DFT results

Q: What does DFT (PBEsol) give for Ge<sub>3</sub>Si<sub>5</sub> in #25 (+3% biaxial strain in the (001) plane, other dimensions held) (remark: doubtful: the gap is so narrow that the bands may be crossed or inverted)?
A: The calculated VBM–CBM gap is 0.14 eV.